Calculated properties

r²SCAN run on LiMg4RhF12(112) slab in I4_1md (remark: may be polar) finished: surface energy = 0.92 J/m²
r²SCAN+U run on sarcopside-type Ni3(PO4)2(102) slab in P2_1/c finished: surface energy = 0.70 J/m²
r²SCAN run on Mg3HgS4 in P-43m, (210) surface finished: surface energy = 0.77 J/m²
r²SCAN run on ScPt2Zn in Fm-3m, (110) surface finished: surface energy = 1.22 J/m²
r²SCAN run on GaAlO3(100) slab in P2_1/c finished: surface energy = 1.60 J/m²
r²SCAN run on CoIrSi2 in P21/m, (111) surface, no spin finished: surface energy = 2.11 J/m²
r²SCAN run on Nb2Al2C(0001) slab in P-3m1 finished: surface energy = 1.09 J/m²
r²SCAN run on SnGe2Si in I-42d, (101) surface finished: surface energy = 1.07 J/m²
r²SCAN run on Hf2NbSi2(210) slab in P4/mbm finished: surface energy = 2.59 J/m²
r²SCAN run on LaTa2O6(40-3) slab in C2/m finished: surface energy = 0.94 J/m²
r²SCAN+rVV10 run on CsY3S4(0001) slab in R-3m finished: surface energy = 0.50 J/m²
r²SCAN+rVV10 run on AgBiS2(111) slab in P4/mmm (remark: perhaps lowered by a distortion) finished: surface energy = 0.42 J/m²